When ordered Mg$_{0.25}$Zn$_{0.75}$Se (P$\bar{4}$3m, #215) (in the MgZn$_{3}$Po$_{4}$ lattice) is calculated with r2SCAN+SOC, the directional harmonic mean hole mass ⟨1/m$_{h}$*⟩⁻¹ is 0.228 mₑ.
We ran HSE06 on VNiO$_{4}$ (P2/c, #13) (-1.5% uniaxial strain parallel to [010]) and found that its magnetic moment is 0.2 μB/atom.
We ran WC on Na$_{2}$SeCl$_{2}$Br$_{4}$ (I4/m, #87) and found that its calculated minimum vertical band gap is 2.420 eV.
We ran r2SCAN+D3(BJ) on ordered NbSe$_{0.75}$S$_{1.25}$ (Cm, #8) (ordered, space group Cm, 58% unlike pairs) and found that its unit cell dimension a is 11.81 Å, its unit cell dimension b is 6.824 Å, its lattice constant c is 6.064 Å, its mass per unit volume is 5.222 g/cm³, its mean NN distance is 2.502 Å and its lattice angle β of the conventional cell is 90.71 deg.
When orthorhombic MgSiN2 (Pna21) (-0.8% uniaxial strain along [001]) is calculated with TASK, the directional harmonic mean hole mass ⟨1/m$_{h}$*⟩⁻¹ is 1.376 mₑ.
When CS$_{14}$ (R$\bar{3}$m, #166) (at a pressure of 0.5 GPa) is calculated with r2SCAN+D3(BJ), the average electron effective mass is 0.55 mₑ.
When Fe$_{5}$Si (P$\bar{6}$2m, #189) (-0.5% (0001) biaxial strain) is calculated with PBEsol, the strain energy per atom is 1.026 meV/atom and the average in-plane stress (tensile positive) is -3.041 GPa.
When URbO$_{3}$Cl (P2$_{1}$/m, #11) (+1% uniaxial strain parallel to [100]) is calculated with r²SCAN, the softest optical mode frequency at q = 0 (negative if unstable) is 38.93 cm-1, the mean clamped-ion dielectric constant is 3.311 and the n$_{∞}$ (orientational average) is 1.820.
We ran PBEsol on lithium arsenate (P$\bar{4}$3n, #218) (+3% (001) biaxial strain, out-of-plane dimension fixed) and found that its calculated band gap is 3.7 eV.
When CoCa$_{3}$O (Pm$\bar{3}$m, #221) is calculated with r2SCAN-L (remark: doubtful), the magnetic moment is 0.2 μB/atom.
We ran vdW-DF on B$_{5}$PN$_{2}$Sb$_{2}$ (I$\bar{4}$m2, #119) and found that its heat of formation is 0.3 eV atom⁻¹.
We ran r²SCAN on SnPt$_{6}$Ta (P4/mmm, #123) and found that its density of states within about 0.2 eV of the Fermi energy is 0.471 states/eV per atom, its VRH shear modulus G is 72.83 GPa, its VRH-averaged elastic modulus E is 198.2 GPa, its second-order elastic constant C$_{11}$ is 344.4 GPa, its second-order elastic constant C$_{12}$ is 191.6 GPa and its second-order elastic constant C$_{13}$ is 185.2 GPa.